Simulation summary

Task: estimate the r2SCAN result for monoclinic Y$_2$HfZrN$_4$ (space group P2/m).
Answer: shear modulus 160 GPa, Young's modulus 386 GPa, Poisson ratio 0.21, density 8.03 g/cm³, hydrostatic bulk modulus 220 GPa and universal anisotropy index 0.05

Task: estimate the r2SCAN result for Zr$_2$CSe MAX phase (space group P6$_3$/mmc).
Answer: shear modulus 110 GPa, Young's modulus 269 GPa, Poisson ratio 0.22, density 6.88 g/cm³, hydrostatic bulk modulus 159 GPa and universal anisotropy index 0.08

Task: estimate the r2SCAN result for monoclinic Sc$_2$Nb$_4$Al$_3$C$_3$ (space group C2/c).
Answer: shear modulus 97.7 GPa, Young's modulus 240 GPa, Poisson ratio 0.23, density 5.20 g/cm³, hydrostatic bulk modulus 148 GPa and universal anisotropy index 0.08

Q: What does r2SCAN give for RuPS (space group P21/c)?
A: The shear modulus is 129 GPa, the Young's modulus is 315 GPa, the Poisson ratio is 0.22, the density is 6.04 g/cm³, the hydrostatic bulk modulus is 184 GPa and the universal anisotropy index is 0.36.
In the lab, it shows a density of 6.04 g/cm³ (arsenopyrite type, 298 K, X-ray density).

Q: What does r2SCAN give for rhombohedral Mo$_2$GaC (space group R3m)?
A: The shear modulus is 119 GPa, the Young's modulus is 299 GPa, the Poisson ratio is 0.26, the density is 8.64 g/cm³, the hydrostatic bulk modulus is 209 GPa and the universal anisotropy index is 0.26.
Experimentally, Mo2GaC (P63/mmc) has a density of 8.79 g/cm³ (theoretical density from lattice parameters).

Task: estimate the r2SCAN result for tetragonal Y$_5$BSe$_4$ (space group I4/m).
Answer: shear modulus 52.1 GPa, Young's modulus 128 GPa, Poisson ratio 0.23, density 5.50 g/cm³, hydrostatic bulk modulus 78.4 GPa and universal anisotropy index 0.56

Q: What does r2SCAN+rVV10 give for rhombohedral KGaBr$_4$ (space group R3c)?
A: The shear modulus is 3.2 GPa, the Young's modulus is 8.8 GPa, the Poisson ratio is 0.37, the density is 3.58 g/cm³, the hydrostatic bulk modulus is 11.2 GPa and the universal anisotropy index is 4.0.

Task: estimate the r2SCAN+rVV10 result for rhombohedral Sb$_3$As$_2$ (space group R$\bar{3}$m).
Answer: shear modulus 34.0 GPa, Young's modulus 88.2 GPa, Poisson ratio 0.30, density 6.84 g/cm³, hydrostatic bulk modulus 73.0 GPa and universal anisotropy index 2.0